At the PW91 level, CoNiRhAl (I-4m2) shows an electronic density of states near the Fermi level (within about 0.2 eV) of 1.007 states/eV per atom, an average vF of 2.585 10⁵ m/s, a spin polarisation in the vicinity of the Fermi level of -45.47 % and a largest on-site spin moment of 1.246 Bohr magnetons.
According to PBEsol, Hf2O7Pb3 (#139) (at 1.5 GPa) has an atomic volume of 14.6 Å^3/atom.